Relaxed structures from a DFT study of these cases:
- interstitial N in LuSi (Cmcm)
- interstitial N next to a vacancy of Lu in LuSi (Cmcm)
- off-center N on Si's site in LuSi (Cmcm)

They can include metastable forms and reference structures, such as a clean host or a free molecule. Learned potentials proposed many of the starting structures, and made any amorphous part.

A periodic cell (Lu95NSi96), relaxed in r2SCAN:
192
Lattice="16.5366 0 0 -8.2683 10.233 -11.2489 -8.2683 10.233 11.2489" pbc="T T T"
Si -6.205 9.427 -10.306
Si -2.061 9.419 -10.306
Si 2.069 9.413 -10.307
Si 6.206 9.431 -10.323
Si -2.04 11.041 -8.46
Si 2.07 11.017 -8.454
Si 6.182 11.039 -8.459
Lu -4.132 8.793 -8.427
Lu 0.012 8.788 -8.435
Lu 4.124 8.784 -8.438
Lu 8.266 8.791 -8.433
Si -6.209 11.033 -8.438
Lu -2.064 6.554 -6.561
Lu 6.199 6.554 -6.564
Si -6.204 9.429 -6.565
Si -2.058 9.438 -6.57
Si 6.194 9.43 -6.569
Lu -8.28 11.67 -6.573
Lu -4.126 11.672 -6.576
Lu 0.009 11.669 -6.571
Lu 4.129 11.666 -6.571
Lu 2.064 6.544 -6.548
Lu 10.337 6.54 -6.542
Si 2.066 9.41 -6.545
Si -0.001 5.914 -4.684
Si 4.132 5.919 -4.687
Si -4.123 5.966 -4.693
Si 8.258 5.952 -4.694
Lu -4.131 8.823 -4.697
Lu -0.001 8.799 -4.68
Lu 4.135 8.798 -4.684
Lu 8.265 8.812 -4.691
Si -6.203 11.044 -4.694
Si -2.061 11.047 -4.692
Si 2.067 11.034 -4.689
Si 6.196 11.04 -4.692
Lu -10.341 13.91 -4.691
Lu -6.202 13.91 -4.695
Lu -2.061 13.916 -4.692
Lu 2.068 13.909 -4.692
Si -12.404 16.146 -4.69
Si -8.277 16.149 -4.691
Si -4.128 16.154 -4.694
Si 0.004 16.15 -4.689
Si -0.003 4.303 -2.812
Si 4.127 4.313 -2.812
Si 8.191 4.422 -2.812
Si 12.481 4.475 -2.812
Lu -2.047 6.592 -2.812
Lu 2.066 6.556 -2.812
Lu 6.188 6.575 -2.812
Lu 10.333 6.574 -2.812
Si -6.2 9.442 -2.812
Si 2.068 9.448 -2.812
Si 6.2 9.44 -2.812
Si -2.067 9.45 -2.812
Lu -8.272 11.672 -2.812
Lu -4.133 11.677 -2.812
Lu 0.004 11.676 -2.812
Lu 4.132 11.673 -2.812
Si -8.277 14.537 -2.812
Si -4.127 14.544 -2.812
Si 0.003 14.544 -2.812
Si 4.133 14.541 -2.812
Lu -6.203 16.723 -2.812
Lu -10.34 16.782 -2.812
Lu -2.067 16.794 -2.812
Lu 2.071 16.78 -2.812
Lu 10.371 3.601 -1.14
Lu -2.071 3.667 -0.956
Lu -4.14 19.068 -0.953
Lu 2.068 3.679 -0.938
Lu 6.185 3.681 -0.935
Si -0.001 5.914 -0.94
Si 4.132 5.919 -0.938
Si -4.123 5.966 -0.932
Si 8.258 5.952 -0.93
Lu -4.131 8.823 -0.928
Lu -0.001 8.799 -0.944
Lu 4.135 8.798 -0.941
Lu 8.265 8.812 -0.934
Si -6.203 11.044 -0.931
Si -2.061 11.047 -0.932
Si 2.067 11.034 -0.935
Si 6.196 11.04 -0.933
Lu -10.341 13.91 -0.934
Lu -6.202 13.91 -0.93
Lu -2.061 13.916 -0.933
Lu 2.068 13.909 -0.932
Si -12.404 16.146 -0.935
Si -8.277 16.149 -0.933
Si -4.128 16.154 -0.93
Si 0.004 16.15 -0.935
Lu -12.409 19.022 -0.935
Lu 0.006 19.02 -0.941
Lu -8.263 19.05 -0.946
Lu 8.341 1.422 0.848
Lu -0.011 1.43 0.923
Lu 4.126 1.432 0.948
Lu 12.352 1.425 0.892
Si -0.011 4.307 0.93
Si 4.132 4.309 0.939
Si 8.293 4.301 0.896
Si 12.39 4.301 0.886
Lu 2.064 6.544 0.924
Lu 10.337 6.54 0.918
Lu -2.064 6.554 0.937
Lu 6.199 6.554 0.94
Si -6.204 9.429 0.94
Si -2.058 9.438 0.945
Si 2.066 9.41 0.921
Si 6.194 9.43 0.944
Lu -8.28 11.67 0.948
Lu 0.009 11.669 0.946
Lu 4.129 11.666 0.946
Si -8.277 14.54 0.944
Si -4.127 14.542 0.945
Si 0.006 14.544 0.945
Si 4.13 14.546 0.945
Lu -10.339 16.782 0.944
Lu -6.203 16.784 0.936
Lu -2.062 16.789 0.942
Lu 2.069 16.785 0.942
Lu -4.126 11.672 0.951
Lu -2.084 3.676 2.795
Lu 2.062 3.677 2.809
Lu 6.219 3.676 2.794
Lu 10.34 3.67 2.807
Si -4.14 5.924 2.8
Si -0.002 5.914 2.809
Si 4.134 5.915 2.811
Si 8.277 5.909 2.796
Lu -4.132 8.793 2.803
Lu 0.012 8.788 2.81
Lu 4.124 8.784 2.813
Lu 8.266 8.791 2.809
Si -6.209 11.033 2.813
Si -2.04 11.041 2.836
Si 2.07 11.017 2.83
Si 6.182 11.039 2.835
Lu -10.352 13.909 2.829
Lu -6.207 13.91 2.816
Lu -2.049 13.909 2.831
Lu 2.071 13.903 2.817
Si -8.271 16.146 2.816
Si -4.134 16.148 2.814
Si 0.008 16.142 2.829
Si -12.408 16.157 2.824
Si -0.009 4.307 4.68
Si 4.142 4.309 4.679
Si 8.274 4.311 4.68
Si 12.398 4.313 4.679
Lu -2.071 6.549 4.68
Lu 2.066 6.551 4.689
Lu 6.206 6.556 4.682
Lu 10.337 6.552 4.682
Si -6.205 9.427 4.681
Si -2.061 9.419 4.682
Si 2.069 9.413 4.682
Si 6.206 9.431 4.698
Lu -8.279 11.663 4.701
Lu -4.142 11.665 4.676
Lu 4.084 11.658 4.732
Si -8.279 14.54 4.695
Si -4.137 14.542 4.685
Si 0.025 14.534 4.729
Si 4.122 14.534 4.739
Lu 0.073 11.655 4.776
Si -2.096 11.023 6.542
Lu -4.141 8.789 6.559
Lu 0.005 8.817 6.571
Lu 4.128 8.835 6.578
Lu 8.275 8.787 6.566
Si -6.202 11.035 6.557
Si 6.152 11.01 6.6
Lu -10.339 13.9 6.581
Lu -6.201 13.912 6.563
Lu -2.083 13.914 6.56
Lu 2.103 13.834 6.764
Si 2.183 11.08 6.87
Si 2.057 9.235 8.437
Si -6.193 9.426 8.437
Si -2.086 9.424 8.437
Si 6.215 9.428 8.437
Lu -8.244 11.657 8.437
Lu -4.142 11.671 8.437
Lu -0.113 11.699 8.437
N 2.071 12.19 8.437
Si 2.183 11.08 10.003
Si -6.202 11.035 10.317
Si -2.096 11.023 10.331
Si 6.152 11.01 10.274

A periodic cell (Lu95NSi96), relaxed in r2SCAN:
192
Lattice="16.5366 0 0 -8.2683 10.233 -11.2489 -8.2683 10.233 11.2489" pbc="T T T"
Si -6.199 9.435 -10.305
Si -2.069 9.435 -10.305
Si 2.055 9.432 -10.32
Si 6.213 9.432 -10.32
Lu -4.134 8.811 -8.429
Lu -0.003 8.797 -8.433
Lu 4.134 8.793 -8.439
Lu 8.271 8.797 -8.433
Si -6.208 11.045 -8.438
Si -2.06 11.045 -8.438
Si 2.067 11.036 -8.444
Si 6.201 11.036 -8.444
Lu -2.076 6.543 -6.563
Lu 10.344 6.543 -6.563
Lu 2.074 6.557 -6.57
Lu 6.194 6.557 -6.57
Si -6.206 9.439 -6.563
Si -2.062 9.439 -6.563
Si 2.068 9.427 -6.563
Si 6.201 9.427 -6.563
Lu -8.275 11.67 -6.562
Lu -4.134 11.681 -6.563
Lu 0.006 11.67 -6.562
Lu 4.134 11.666 -6.566
Si 0.011 5.913 -4.692
Si 4.134 5.917 -4.69
Si 8.257 5.913 -4.692
Si -4.134 6.107 -4.681
Lu -0.001 8.792 -4.685
Lu 4.134 8.794 -4.689
Lu 8.27 8.792 -4.685
Lu -4.134 8.867 -4.686
Si -6.209 11.045 -4.683
Si -2.059 11.045 -4.683
Si 2.069 11.032 -4.686
Si 6.2 11.032 -4.686
Lu -10.338 13.903 -4.69
Lu -6.202 13.914 -4.689
Lu -2.066 13.914 -4.689
Lu 2.07 13.903 -4.69
Si -12.402 16.127 -4.691
Si -8.272 16.139 -4.688
Si 0.003 16.139 -4.688
Si -4.134 16.162 -4.688
Si 12.402 4.193 -3.061
Si 0.022 4.306 -2.802
Si 4.134 4.308 -2.811
Si 8.247 4.306 -2.802
Lu -2.083 6.516 -2.827
Lu 10.351 6.516 -2.827
Lu 2.072 6.55 -2.81
Lu 6.197 6.55 -2.81
Si -6.207 9.425 -2.806
Si -2.061 9.425 -2.806
Si 2.068 9.422 -2.809
Si 6.2 9.422 -2.809
Lu -8.275 11.664 -2.807
Lu -4.134 11.674 -2.804
Lu 0.007 11.664 -2.807
Lu 4.134 11.663 -2.807
Si -8.274 14.535 -2.814
Si -4.134 14.549 -2.812
Si 0.005 14.535 -2.814
Si 4.134 14.538 -2.814
Lu -10.341 16.775 -2.819
Lu -6.207 16.781 -2.808
Lu -2.061 16.781 -2.808
Lu 2.073 16.775 -2.819
Lu -2.125 3.658 -1.013
Lu 10.394 3.658 -1.013
Si -12.402 16.156 -0.954
Lu -4.134 19.064 -0.953
Lu 2.077 3.678 -0.928
Lu 6.191 3.678 -0.928
Si -4.134 5.924 -0.934
Si -0.005 5.918 -0.943
Si 4.134 5.918 -0.934
Si 8.274 5.918 -0.943
Lu -4.134 8.797 -0.934
Lu 0.001 8.791 -0.932
Lu 4.134 8.791 -0.93
Lu 8.267 8.791 -0.932
Si -6.209 11.036 -0.932
Si -2.059 11.036 -0.932
Si 2.072 11.03 -0.929
Si 6.197 11.03 -0.929
Lu -10.34 13.906 -0.936
Lu -6.208 13.911 -0.936
Lu -2.06 13.911 -0.936
Lu 2.072 13.906 -0.936
Si -8.277 16.141 -0.939
Si 0.008 16.141 -0.939
Si -4.134 16.16 -0.94
Lu -12.402 19.029 -0.943
Lu -8.287 19.015 -0.932
Lu 0.018 19.015 -0.932
Lu -0.011 1.435 0.919
Lu 4.134 1.441 0.944
Lu 8.28 1.435 0.919
Lu 12.402 1.431 0.942
Si -0.026 4.306 0.913
Si 4.134 4.319 0.945
Si 8.295 4.306 0.913
Si 12.402 4.309 0.907
Lu -2.082 6.549 0.928
Lu 10.35 6.549 0.928
Lu 2.062 6.556 0.937
Lu 6.206 6.556 0.937
Si -6.202 9.43 0.94
Si -2.066 9.43 0.94
Lu -4.134 11.671 0.936
Lu 4.134 11.675 0.938
Si -8.284 14.541 0.946
Si -4.134 14.55 0.927
Si 0.015 14.541 0.946
Si 4.134 14.556 0.944
Lu -10.341 16.793 0.926
Lu -6.206 16.791 0.926
Lu -2.063 16.791 0.926
Lu 2.072 16.793 0.926
Si 2.073 9.435 0.957
Si 6.195 9.435 0.957
Lu -8.283 11.669 0.952
Lu 0.014 11.669 0.952
Lu -2.073 3.677 2.804
Lu 2.057 3.686 2.804
Lu 6.212 3.686 2.804
Lu 10.341 3.677 2.804
Si -4.134 5.929 2.821
Si -0.009 5.916 2.802
Si 4.134 5.933 2.813
Si 8.278 5.916 2.802
Lu -4.134 8.798 2.818
Lu -0.002 8.796 2.811
Lu 4.134 8.818 2.842
Lu 8.27 8.796 2.811
Si -6.202 11.036 2.812
Si -2.067 11.036 2.812
Lu -6.193 13.914 2.797
Lu -2.075 13.914 2.797
Si -12.402 16.203 2.773
Si -8.27 16.161 2.803
Si -4.134 16.155 2.8
Si 0.002 16.161 2.803
Si 2.083 11.052 2.858
Si 6.186 11.052 2.858
Lu -10.372 13.927 2.851
Lu 2.103 13.927 2.851
Si -0.005 4.309 4.682
Si 4.134 4.321 4.681
Si 8.274 4.309 4.682
Si 12.402 4.309 4.682
Lu -2.07 6.546 4.687
Lu 10.338 6.546 4.687
Lu 2.063 6.552 4.686
Lu 6.205 6.552 4.686
Si -6.198 9.426 4.685
Si -2.071 9.426 4.685
Si 2.049 9.415 4.702
Si 6.219 9.415 4.702
Lu -8.256 11.659 4.701
Lu -4.134 11.666 4.683
Lu -0.012 11.659 4.701
Si -4.134 14.546 4.677
Si -8.239 14.553 4.661
Si -0.029 14.553 4.661
Si 4.134 14.596 4.815
Lu 4.134 11.744 4.888
N 4.134 13.499 6.399
Lu -10.24 13.851 6.529
Lu 1.972 13.851 6.529
Lu -4.134 8.785 6.56
Lu -0.026 8.769 6.57
Lu 4.134 8.834 6.599
Lu 8.294 8.769 6.57
Si 2.029 10.93 6.607
Si 6.239 10.93 6.607
Si -6.188 11.032 6.561
Si -2.08 11.032 6.561
Lu -6.188 13.908 6.556
Lu -2.08 13.908 6.556
Si -6.186 9.423 8.44
Si -2.083 9.423 8.44
Lu -8.222 11.651 8.446
Lu -4.134 11.665 8.439
Lu -0.047 11.651 8.446
Si 2.036 9.397 8.456
Si 6.232 9.397 8.456
Si -6.192 11.034 10.32
Si -2.076 11.034 10.32
Si 2.103 11.001 10.273
Si 6.165 11.001 10.273

A periodic cell (Lu96NSi95), relaxed in r2SCAN:
192
Lattice="16.5366 0 0 -8.2683 10.233 -11.2489 -8.2683 10.233 11.2489" pbc="T T T"
Si -6.207 9.439 -10.319
Si -2.061 9.439 -10.319
Si 2.073 9.423 -10.304
Si 6.195 9.423 -10.304
Lu -4.134 8.816 -8.467
Si -6.211 11.047 -8.452
Si -2.057 11.047 -8.452
Lu 0 8.797 -8.441
Lu 4.134 8.788 -8.421
Lu 8.268 8.797 -8.441
Si 2.069 11.033 -8.435
Si 6.2 11.033 -8.435
Lu -2.091 6.566 -6.563
Lu 10.359 6.566 -6.563
Si -6.203 9.446 -6.577
Si -2.065 9.446 -6.577
Si 2.063 9.421 -6.556
Si 6.205 9.421 -6.556
Lu -8.272 11.674 -6.567
Lu -4.134 11.681 -6.582
Lu 0.004 11.674 -6.567
Lu 4.134 11.67 -6.564
Lu 2.049 6.547 -6.542
Lu 6.219 6.547 -6.542
Si -0.042 5.922 -4.68
Si 4.134 5.924 -4.675
Si 8.31 5.922 -4.68
Si -4.134 6.017 -4.724
Lu -4.134 8.845 -4.706
Lu -0.013 8.801 -4.688
Lu 4.134 8.796 -4.686
Lu 8.281 8.801 -4.688
Si 2.064 11.034 -4.687
Si 6.204 11.034 -4.687
Si -6.203 11.057 -4.697
Si -2.065 11.057 -4.697
Lu -10.335 13.911 -4.683
Lu -6.201 13.917 -4.698
Lu -2.067 13.917 -4.698
Lu 2.066 13.911 -4.683
Si -12.402 16.148 -4.681
Si -8.267 16.149 -4.69
Si -4.134 16.135 -4.702
Si -0.002 16.149 -4.69
N 12.402 3.379 -2.812
Si -0.114 4.312 -2.812
Si 4.134 4.314 -2.812
Si 8.382 4.312 -2.812
Lu 2.036 6.547 -2.812
Lu 6.232 6.547 -2.812
Lu -2.098 6.622 -2.812
Lu 10.366 6.622 -2.812
Si 2.062 9.427 -2.812
Si 6.206 9.427 -2.812
Si -6.198 9.464 -2.812
Si -2.071 9.464 -2.812
Lu -8.268 11.678 -2.812
Lu -4.134 11.687 -2.812
Lu 0 11.678 -2.812
Lu 4.134 11.669 -2.812
Si -8.266 14.543 -2.812
Si -4.134 14.539 -2.812
Si -0.002 14.543 -2.812
Si 4.134 14.551 -2.812
Lu -10.334 16.786 -2.812
Lu -6.197 16.762 -2.812
Lu -2.071 16.762 -2.812
Lu 2.065 16.786 -2.812
Lu -2.375 3.662 -1.149
Lu 10.644 3.662 -1.149
Lu 2.043 3.686 -0.952
Lu 6.225 3.686 -0.952
Si -0.042 5.922 -0.945
Si 4.134 5.924 -0.95
Si 8.31 5.922 -0.945
Si -4.134 6.017 -0.9
Lu -4.134 8.845 -0.919
Lu -0.013 8.801 -0.937
Lu 4.134 8.796 -0.938
Lu 8.281 8.801 -0.937
Si 2.064 11.034 -0.937
Si 6.204 11.034 -0.937
Si -6.203 11.057 -0.927
Si -2.065 11.057 -0.927
Lu -10.335 13.911 -0.941
Lu -6.201 13.917 -0.927
Lu -2.067 13.917 -0.927
Lu 2.066 13.911 -0.941
Si -12.402 16.148 -0.943
Si -8.267 16.149 -0.935
Si -4.134 16.135 -0.923
Si -0.002 16.149 -0.935
Lu -12.402 19.035 -0.942
Lu -8.269 19.021 -0.934
Lu -4.134 18.991 -0.923
Lu 0.001 19.021 -0.934
Lu -0.025 1.443 0.92
Lu 4.134 1.443 0.922
Lu 8.293 1.443 0.92
Si -0.073 4.306 0.888
Si 4.134 4.312 0.916
Si 8.341 4.306 0.888
Lu 2.049 6.547 0.918
Lu 6.219 6.547 0.918
Lu -2.091 6.566 0.939
Lu 10.359 6.566 0.939
Si 2.063 9.421 0.932
Si 6.205 9.421 0.932
Lu -8.272 11.674 0.943
Lu 0.004 11.674 0.943
Lu 4.134 11.67 0.94
Si -8.274 14.546 0.947
Si 0.006 14.546 0.947
Si 4.134 14.552 0.927
Lu -10.329 16.792 0.924
Lu 2.061 16.792 0.924
Lu 12.402 1.425 0.969
Si 12.402 4.363 0.959
Si -6.203 9.446 0.953
Si -2.065 9.446 0.953
Lu -4.134 11.681 0.958
Si -4.134 14.542 0.965
Lu -6.204 16.779 0.953
Lu -2.065 16.779 0.953
Lu -2.078 3.68 2.814
Lu 2.046 3.685 2.778
Lu 6.223 3.685 2.778
Lu 10.347 3.68 2.814
Si -0.015 5.914 2.795
Si 4.134 5.918 2.79
Si 8.283 5.914 2.795
Lu -4.134 8.816 2.842
Lu 0 8.797 2.817
Lu 4.134 8.788 2.797
Lu 8.268 8.797 2.817
Si -6.211 11.047 2.828
Si -2.057 11.047 2.828
Si 2.069 11.033 2.811
Si 6.2 11.033 2.811
Lu -10.347 13.913 2.811
Lu -6.223 13.918 2.846
Lu -2.046 13.918 2.846
Lu 2.078 13.913 2.811
Si -8.283 16.146 2.829
Si 0.015 16.146 2.829
Si -12.402 16.179 2.767
Si -4.134 16.151 2.834
Si -4.134 5.946 2.857
Si -0.006 4.313 4.677
Si 4.134 4.309 4.66
Si 8.274 4.313 4.677
Si 12.402 4.319 4.697
Lu 2.065 6.546 4.672
Lu 6.204 6.546 4.672
Lu -2.061 6.56 4.701
Lu 10.329 6.56 4.701
Si -6.207 9.439 4.695
Si -2.061 9.439 4.695
Si 2.073 9.423 4.679
Si 6.195 9.423 4.679
Lu -8.293 11.676 4.705
Lu -4.134 11.676 4.703
Lu 0.025 11.676 4.705
Lu 4.134 11.658 4.655
Si -8.341 14.539 4.736
Si -4.134 14.545 4.709
Si 0.073 14.539 4.736
Si 4.134 14.596 4.666
Lu 4.134 8.758 6.548
Lu -4.134 8.802 6.567
Lu -0.001 8.789 6.559
Lu 8.269 8.789 6.559
Si -6.212 11.046 6.567
Si -2.056 11.046 6.567
Si 2.073 11.002 6.564
Si 6.195 11.002 6.564
Lu -6.225 13.919 6.577
Lu -2.043 13.919 6.577
Lu -10.644 13.894 6.773
Lu 2.375 13.894 6.773
Si -6.204 9.432 8.437
Si -2.064 9.432 8.437
Si 2.054 9.365 8.437
Si 6.214 9.365 8.437
Lu 4.134 11.5 8.437
Lu -8.288 11.661 8.437
Lu -4.134 11.676 8.437
Lu 0.02 11.661 8.437
Si -6.212 11.046 10.306
Si -2.056 11.046 10.306
Si 2.073 11.002 10.309
Si 6.195 11.002 10.309
